Sc5CBi2Sb (P4/mmm, tetragonal) by r2SCAN meta-GGA => modulus of rigidity (G) 43.1 GPa, Young's modulus of elasticity 109 GPa, Poisson's ratio σ 0.26, volumetric mass density 6.28 g/cm3, bulk modulus under hydrostatic loading 75.6 GPa, universal anisotropic index 1.0
Pd4BiAs (C2/c) by r2SCAN meta-GGA => bandwidth of hyperbolic dispersion 0.00 eV, interband ε_2 averaged over 800–2500 nm 34
Sr3LaBi3 (P213) by r2SCAN+rVV10 => electron effective mass m* 1.80 mₑ
Mg3Si6P8 (P4332, cubic) by HSE06 hybrid DFT => calculated energy gap 2.69 eV